Calculated properties

* Zn2AlO2N in Cmc21: HSE a-axis lattice thermal conductivity at 300 K (BTE, HSE06) 24.18 W m-1 K-1, lattice thermal conductivity along the b axis at 300 K from the Boltzmann transport equation with HSE06 26.83 W m-1 K-1, HSE06 lattice thermal conductivity κ_lat in the c direction at 300 K from the phonon Boltzmann equation 26.65 W m-1 K-1, HSE06 BTE mean free path Λ_50 at 50% thermal conductivity accumulation at 300 K 235.3 nm, average lattice thermal conductivity without isotope scattering at 300 K from the Boltzmann transport equation using HSE06 27.16 W m-1 K-1, fractional four-phonon scattering rate Γ_4/Γ_tot of heat-carrying phonons at 300 K from the HSE06 Boltzmann transport equation (BTE) 5.8 %
* Ti2O2N in C2/m: GGA-PBEsol average volume per atom 10.4 Å³ per atom